reaction C2H2* + O* → CHC* + OH* on the Co(0001) surface; rev-vdW-DF2 (remark: not checked against measurements); reaction energy with each species adsorbed separately: 0.56 eV
amorphous Al2O3 with 7.2 OH/nm², reaction O-H* + MoCl5 → O-MoCl4* + HCl at a full inhibitor layer of acetylacetone (enol) (bound by Hacac + OH* → C5H7O2* + H2O; 3.6 per nm²), 1.11 nm² cell; HSE06-D3(BJ)//r²SCAN+rVV10 (remark: not checked against measurements; a surface atom is drawn up, over an unknown barrier; one patch of a glass that a learned potential made; the slab has a lower form); ΔE_rxn (separated reactants → adsorbed products): -0.61 eV; ΔE, separated reactants → separated products: -0.27 eV
reaction Cu(dmap)2* + H* → Cu(dmap)* + Hdmap* on Cu(111), Hdmap: 1-dimethylamino-2-propanol, dmap: 1-dimethylamino-2-propoxide; optB88-vdW//rev-vdW-DF2 (remark: this method puts whole depositions too far uphill); reaction energy with each species adsorbed separately: -0.13 eV
reaction Al(Me-amd)* → Al* + Me-amd* on Al/Rh-terminated RhAl(110), Me-amd: N,N'-dimethylacetamidinate; optB88-vdW//rev-vdW-DF2 (remark: this method puts whole depositions too far uphill); reaction energy with each species adsorbed separately: 0.98 eV
reaction Ti(NH3)CpCl3* → Ti(NH2)CpCl3* + H* on N/Ti-terminated TiN(100); optB88-vdW//rev-vdW-DF2 (remark: this method puts whole depositions too far uphill); reaction energy with each species adsorbed separately: -0.51 eV
CNH* → NH* + C* on Mo(321); r²SCAN+rVV10//rev-vdW-DF2 (remark: not checked against measurements); reaction energy with each species adsorbed separately: -0.87 eV
fluorinated wurtzite ZnO(10-10), with 11.9 F per nm², ligand transfer F* + AlCl3 → Cl* + AlFCl2, which hands Cl to a top Zn atom (originally bonded to 4 F and 1 O), 1.34 nm² cell; HSE06-D3(BJ)//r²SCAN+rVV10 (remark: not checked against measurements; other bonds change too; the surface is metastable, as it has a lower form); E_rxn, isolated reactants to isolated products: -0.80 eV; reaction energy with products still adsorbed, relative to the separated reactants: -3.48 eV; product desorption energy: 2.68 eV
fluorosilicate glass (SiOF) with 7% F (modelled as Si36F8O68), reaction Si-F + NH3 → Si-NH2 + HF of one molecule with one Si-F bond, at one 1.58 Å bond picked for a low transition state, with the attacked Si bonded to F at 1.58, O at 1.60, O at 1.61 and O at 1.62 Å, and the leaving F to Si at 1.58 Å, the 1st of 2 such; r²SCAN+rVV10 (remark: this method missed its lab check on reaction energies; the glass is a bond-switching model); energy of reaction (referenced to the free gas and pristine glass, with the byproduct desorbed to the gas phase, negative when favorable): 0.70 eV
reaction CCN* → CN* + C* on the Si-terminated tetragonal MoSi2(112) surface; rev-vdW-DF2 (remark: not checked against measurements; the surface itself rearranges); reaction energy with each species adsorbed separately: 1.03 eV
cleavage of hydrogen from surface-bound Nb(CH3), with Nb(CH2) and H both staying adsorbed, on NbSi2(10-12) terminated by silicon; rev-vdW-DF2 (remark: this method puts whole depositions too far uphill); reaction energy with each species adsorbed separately: -0.01 eV
amorphous SiBCN with 8% H (modelled as Si28B24N54C8H10), reaction Si-N + NH3 → Si-NH2 + H-N of one molecule with one Si-N bond, at one 1.67 Å bond picked as typical, with the attacked Si bonded to 3 N and 1 C, and the leaving N to 3 Si at angles of 124° and 140° to the bond; PBE0-D3(BJ) on r²SCAN+rVV10 geometries (remark: the same calculation in r2SCAN+rVV10 missed its lab check on reaction energies; the glass is a bond-switching model; other bonds change too; this glass's gap and easiest reactions may be those of defects; the attacked bond doesn't fully break); product-state energy with the free molecule plus empty glass as the zero of energy (negative = more stable): 2.38 eV
conversion of adsorbed AlCl2 and adsorbed CuCl into adsorbed AlCl3 and adsorbed Cu on Al-terminated θ-CuAl2(001); optB88-vdW//rev-vdW-DF2 (remark: this method puts whole depositions too far uphill; the surface itself rearranges); reaction energy with each species adsorbed separately: -0.07 eV
otherwise clean Si(001)-2×1, with its top three layers of Ge, reaction H* + H* → H2(g) (recombinative desorption) at the two atoms of one dimer (Ge-H and Ge-H), 2.36 nm² cell; HSE06-D3(BJ)//r²SCAN+rVV10 (remark: not checked against measurements; other bonds change too; the surface rearranged as it relaxed); reaction energy to the separated products: 1.17 eV; reaction energy ΔE before by-product desorption, products adsorbed: 1.06 eV; desorption energy of the gaseous product: 0.11 eV
hybrid organosilica glass (SiCOH) with CH2 substituted for one in four bridging oxygens (simulation cell Si32C16O48H32), reaction Si-O + H2 → Si-H + H-O of one molecule with one Si-O bond, at one 1.63 Å bond picked as typical, with the attacked Si bonded to 4 O, and the leaving O to 2 Si at an angle of 128° to the bond; rev-vdW-DF2 on r²SCAN+rVV10 geometries (remark: the same calculation in r2SCAN+rVV10 missed its lab check on reaction energies; the glass is a bond-switching model); product-state energy with the free molecule plus empty glass as the zero of energy (negative = more stable): 1.80 eV
Si(111):Cl with one Cl per top Si, etch step (*Si)2SiCl2 + Cl(g) → (*Si)SiCl3 + *Si• (Cl• breaking the Si-Si back bond; once the site has reacted with 1 Cl2), 1.15 nm² cell; r²SCAN+rVV10 (remark: not checked against measurements; an adsorbed atom starts beneath the surface; includes the strain of a crowded layer; its electronic state is in doubt; other bonds change too; without the halogen atom's spin-orbit coupling); ΔE_rxn (separated reactants → product): -2.64 eV
native oxide of molybdenum, modeled as amorphous MoO3 with 4.1 OH per nm², reaction O-H* + Ru(EtCp)2 → O-Ru(EtCp)* + EtCpH (Ru(EtCp)2 = bis(ethylcyclopentadienyl)ruthenium), 1.46 nm² cell; rev-vdW-DF2//r²SCAN+rVV10 (remark: not checked against measurements; one patch of a glass that a learned potential made); ΔE_rxn (separated reactants → adsorbed products): -0.55 eV; ΔE, separated reactants → separated products: 0.59 eV; overall energy change from isolated reactants to isolated products (with annealing of the surface): 0.67 eV; desorption energy of the gaseous by-product: 1.13 eV
hydroxylated monoclinic ZrO2(-111) with 4.5 bridging OH nm⁻², reaction O-H* + Ru(EtCp)(NC4H4) → O-Ru(NC4H4)* + EtCpH (Ru(EtCp)(NC4H4) = (ethylcyclopentadienyl)(pyrrolyl)ruthenium), 1.33 nm² cell; rev-vdW-DF2//r²SCAN+rVV10 (remark: not checked against measurements); ΔE_rxn (separated reactants → adsorbed products): 0.19 eV; ΔE, separated reactants → separated products: 1.68 eV; overall energy change from isolated reactants to isolated products (with annealing of the surface): 1.12 eV; desorption energy of the gaseous by-product: 1.49 eV
amorphous TiO2 with 4.1 OH/nm², reaction O-H* + Hf(NMe2)4 → O-Hf(NMe2)3* + HNMe2 (Hf(NMe2)4 = tetrakis(dimethylamido)hafnium) at a full inhibitor layer of trimethoxy(propyl)silane (bound by Si(nPr)(OMe)3 + H* → SiC5H13O2* + CH4O; 2.0 per nm²), less one molecule per cell,, 1.46 nm² cell; r²SCAN+rVV10 (remark: not checked against measurements; one patch of a glass that a learned potential made); ΔE_rxn (separated reactants → adsorbed products): -2.16 eV; ΔE, separated reactants → separated products: -1.72 eV
dissociation of adsorbed CH3CN into adsorbed CH3C and N on the Al/Ni-terminated NiAl(110) surface; rev-vdW-DF2 (remark: not checked against measurements); reaction energy with each species adsorbed separately: 0.23 eV
hydrogenated amorphous silicon carbonitride (SiCN:H) with 39% H (modelled as Si36N22C28H54), reaction Si-H + H2O → Si-OH + H2 of one molecule with one Si-H bond, at one 1.49 Å bond picked as typical, with the attacked Si bonded to 1 H and 3 C, and the leaving H to 1 Si; r²SCAN+rVV10 (remark: this method missed its lab check on reaction energies; the glass is a bond-switching model); energy of reaction (referenced to the free gas and pristine glass, with the byproduct desorbed to the gas phase, negative when favorable): -1.05 eV
WO2F* → WO2* + F* on W(110); r²SCAN+rVV10//rev-vdW-DF2 (remark: this method puts whole depositions too far uphill); reaction energy with each species adsorbed separately: 0.18 eV
the reaction Al(N(CH3)2)2Br* → Al(N(CH3)2)2* + Br* on Al-terminated γ-TiAl(110); RPBE//rev-vdW-DF2 (remark: this method puts whole depositions too far uphill); reaction energy with each species adsorbed separately: 0.08 eV
the reaction CCHCHO* → CHCHC* + O* on Ir(111); optB88-vdW//rev-vdW-DF2 (remark: not checked against measurements); reaction energy with each species adsorbed separately: 0.34 eV
NH2NH* → NH2N* + H* on Ni(111); optB88-vdW//rev-vdW-DF2 (remark: not checked against measurements); reaction energy with each species adsorbed separately: -0.15 eV